| Formula | Case | Theory | Remark | Distance from Au to its nearest atom [Å] |
|---|---|---|---|---|
| an extra Au atom in organosilicate glass (SiCOH) with one methyl group to each Si | charge -1, mean over cells' lowest sites | r2SCAN | this method missed its lab check; the glass is a bond-switching model | 1.95 |